formula & symmetry & method & computed band gap [eV] \\
\hline
KInSTe & Cc & sX-LDA & 2.15 \\